Computed values

W at the coincidence interface of Mo(110) with Ti(0001), most stable site, one solute atom per 1.05 nm², matched at 15:14 surface cells, rotated by 0.4°, Ti strained by 1.4% and -0.6%; r²SCAN (remark: an idealized interface, with no sites tried inside the Ti; the partner has distorted; a lower, rearranged form isn't counted); smallest W-Ti spacing around the W solute: 2.57 angstrom; smallest W-Mo spacing around the W solute: 2.66 angstrom; magnetic moment of the W solute (Hirshfeld): 0.05 μB; Voronoi volume VV of solute W: 15.5 Å3